compound & symmetry & theory & result \\
\hline
trigonal Ba2RhSn6 & P-3m1, no. 164 & r2SCAN & volume 28 Å^3/atom \\
orthorhombic Ti3V3Ir2 & Pmm2, no. 25 & r2SCAN & formation energy per atom -0.6 eV per atom \\
Zr3ZnC2 & P63/mmc & r2SCAN & CIELAB lightness 66; a* coordinate in CIELAB color space 1; b* value -10; C* value in CIELAB color space 10 \\
hexagonal Ta6CoAs2 & P-62m, no. 189 & r2SCAN & N_5d(EF) of Ta in states/(eV·Ta atom) 0.86; N_3d(EF) of Co in states/(eV·Co atom) 1.06; N_4s(EF) of As in states/(eV·As atom) 0.026; N_4p(EF) of As in states/(eV·As atom) 0.19 \\
monoclinic Ca2Ir2ZnSn3 & Cm, no. 8 & r2SCAN & volume-specific absorption cross-section σ_abs/V of a small sphere in H₂O (400–700 nm) 19 μm²/μm³; volume-specific absorption cross-section σ_abs/V of a small sphere in H₂O (700–1350 nm) 6.6 μm²/μm³ \\
monoclinic Ni5Rh4Ir & C2/m, no. 12 & r2SCAN & formation energy per atom 0.0 eV per atom \\
orthorhombic La3NiAu3 & Imm2, no. 44 & r2SCAN & reflectance at 450 nm 52 %; reflectance at 550 nm 52 %; reflectance at 633 nm 57 %; reflectance at 650 nm 58 % \\
rhombohedral Mg4Ag & R-3m, no. 166 & r2SCAN & ε2^inter(3 eV) 2.4; ε2^inter(5 eV) 0.82 \\
orthorhombic Ba3CeTe7 & Imm2, no. 44 & r2SCAN+rVV10 & centre of gravity of the occupied Te 5s states with respect to the top of the valence band -10.13 eV; n(Te 5p) per atom summed over filled states 4.7; centre of gravity of the occupied Te 5p states with respect to the top of the valence band -1.72 eV \\
cubic HfP2O7 & Pa-3, no. 205 & r2SCAN & electronic band gap at the r2SCAN level without SOC 6.02 eV \\
hexagonal CoNi & P-6m2, no. 187 & r2SCAN & formation energy per atom 0.0 eV per atom \\
tetragonal CoNi15Zn4 & P4/mmm, no. 123 & r2SCAN & Co-site Vzz 3.27 ×10²¹ V/m²; cobalt electric field gradient (EFG) asymmetry parameter 0.00; abs(CQ) for Co 33.2 MHz; highest nuclear quadrupole resonance frequency of cobalt 7.12 MHz \\